Q: What does DFT (r2SCAN) give for Ti2ZrBa3O9 (Pmm2) (under uniaxial strain of +1% in the [001] direction)?
A: The d_max from O to its first coordination shell is 2.133 Å and the ⟨ε_⊥⟩ is -0.208 %.